First-principles data

We ran optB88-vdW//rev-vdW-DF2 on the reaction Mo(Cp)* + O* → Mo(cyclo[CCHCHCHCH])* + OH* on Mo(321) (remark: the same calculation in rev-vdW-DF2 missed its lab check) and found that its barrier height from the separately adsorbed reactants is 1.25 eV.
We ran optB88-vdW//rev-vdW-DF2 on the reaction CH$_{3}$CHO* + O* → CH$_{2}$CHO* + OH* on the Ru(0001) surface (remark: the same calculation in rev-vdW-DF2 missed its lab check) and found that its barrier height from the separately adsorbed reactants is 1.18 eV.
We ran RPBE//rev-vdW-DF2 on the reaction Al(CH3)3Cl* + Rh(PF3)2* → Rh(CH3)(PF3)2* + Al(CH3)2Cl* on Al/Rh-terminated RhAl(110) (remark: a pose with a barely broken bond is lower; only an estimate, as no saddle converged; further bonds break past the saddle) and found that its barrier height from the separately adsorbed reactants is 1.51 eV.
We ran optB88-vdW//rev-vdW-DF2 on Ta(C$_{2}$H$_{5}$)(CH$_{3}$)$_{3}$Cl* + H* → Ta(CH$_{3}$)$_{3}$Cl* + C$_{2}$H$_{6}$* on Al-terminated Al$_{3}$Ta(110) (remark: the same calculation in rev-vdW-DF2 missed its lab check; a lower minimum lies just before the saddle; only an estimate, as no saddle converged) and found that its barrier height from the separately adsorbed reactants is 0.54 eV.
We ran RPBE//rev-vdW-DF2 on the reaction CH$_{3}$OH* + F* → CH$_{3}$O* + HF* on the Ir(211) surface (remark: the saddle is mainly another motion than the bond's breaking) and found that its barrier height from the separately adsorbed reactants is 0.23 eV.
We ran optB88-vdW//rev-vdW-DF2 on the reaction CH$_{3}$N(CH$_{3}$)CH$_{2}$C(CH$_{2}$)O* + O* → CH$_{3}$N(CH$_{3}$)CHC(CH$_{2}$)O* + OH* on the Cu(111) surface (remark: the same calculation in rev-vdW-DF2 missed its lab check) and found that its barrier height from the separately adsorbed reactants is 0.74 eV.
We ran optB88-vdW//rev-vdW-DF2 on the reaction NH2* + O* → NH* + OH* on Si-terminated C49-TiSi2(021) (axes a < c < b) (remark: the same calculation in rev-vdW-DF2 missed its lab check) and found that its barrier height from the separately adsorbed reactants is 0.87 eV.
We ran optB88-vdW//rev-vdW-DF2 on the reaction IrF* + H* → Ir* + HF* on Si-terminated IrSi(011) (axes b < a < c) (remark: the same calculation in rev-vdW-DF2 missed its lab check; the saddle is only one stage's, and another may be higher; DFT didn't follow the whole path) and found that its barrier height from the separately adsorbed reactants is 0.72 eV.
When the reaction CHCHC(CHC)CHCH* + O* → CHCHC(CHC)CHC* + OH* on Ni(111) is calculated with rev-vdW-DF2 (remark: this method missed its lab check), the barrier height from the separately adsorbed reactants is 1.36 eV.
When the reaction Rh(CH$_{2}$CHCH$_{2}$)(CO)$_{2}$* + O* → Rh(CO)$_{2}$* + CH$_{2}$CH(CH$_{2}$)O* on the Rh(211) surface is calculated with rev-vdW-DF2 (remark: this method missed its lab check; a lower path, on which other bonds change too, may exist), the barrier height from the separately adsorbed reactants is 2.39 eV.
When the Al-terminated γ-TiAl(110) surface reaction TiCl$_{4}$* + Al(CH$_{3}$CH(CH$_{2}$)CH$_{3}$)2* → TiCl$_{3}$* + Al(CH$_{3}$CH(CH$_{2}$)CH$_{3}$)2Cl* is calculated with rev-vdW-DF2 (remark: this method missed its lab check; the program warned about an electronic state; a lower minimum lies just before the saddle), the barrier height from the separately adsorbed reactants is 0.44 eV.
When the reaction CoCp(CO)2* + O* → CoCp(CO)* + CO2* on Co(0001) is calculated with rev-vdW-DF2 (remark: this method missed its lab check; only an estimate, as no saddle converged), the barrier height from the separately adsorbed reactants is 0.94 eV.
When the reaction CH$_{3}$C(CH$_{3}$)N* + O* → CH$_{3}$C(CH$_{2}$)N* + OH* on the W(110) surface is calculated with rev-vdW-DF2 (remark: this method missed its lab check), the barrier height from the separately adsorbed reactants is 1.31 eV.
We ran optB88-vdW//rev-vdW-DF2 on the reaction Al(CH3CH(CH2)CH3)* + H* → Al* + CH3CH(CH3)CH3* on Al-terminated Al3Ti(110) (remark: the same calculation in rev-vdW-DF2 missed its lab check) and found that its barrier height from the separately adsorbed reactants is 1.79 eV.
When the formation of Co(TMEDA)Cl* and AlH$_{3}$Cl* from Co(TMEDA)Cl$_{2}$* and AlH$_{3}$* over Al/Co-terminated CoAl(110) (tmeda: tetramethylethylenediamine) is calculated with optB88-vdW//rev-vdW-DF2 (remark: the same calculation in rev-vdW-DF2 missed its lab check; only an estimate, as no saddle converged; further bonds break past the saddle), the barrier height from the separately adsorbed reactants is 0.09 eV.
We ran r²SCAN+rVV10//rev-vdW-DF2 on the TiI4* + H* → TiI3* + HI* step on the (100) surface of TiN with mixed N/Ti termination (remark: the same calculation in rev-vdW-DF2 missed its lab check; an adsorbed state has a lower form, perhaps behind a barrier; a lower path, on which other bonds change too, may exist; DFT didn't follow the whole path) and found that its barrier height from the separately adsorbed reactants is 0.43 eV.
When the elementary step NH$_{3}$* + I* → NH$_{2}$* + HI* on Hf/N-terminated HfN(100) is calculated with rev-vdW-DF2 (remark: this method missed its lab check; the program warned about an electronic state; a lower path, on which other bonds change too, may exist; freeing the products takes more than this barrier; a lower minimum lies just before the saddle; probably too high; only an estimate, as no saddle converged; a reactant or product has no intact minimum), the barrier height from the separately adsorbed reactants is 2.01 eV.
We ran RPBE//rev-vdW-DF2 on the reaction Sc(CH3CH(CH2)CH3)Br2* + H* → ScBr2* + CH3CH(CH3)CH3* on Al/Sc-terminated Al3Sc(111) (remark: the saddle is only one stage's, and another may be higher; DFT didn't follow the whole path) and found that its barrier height from the separately adsorbed reactants is 0.64 eV.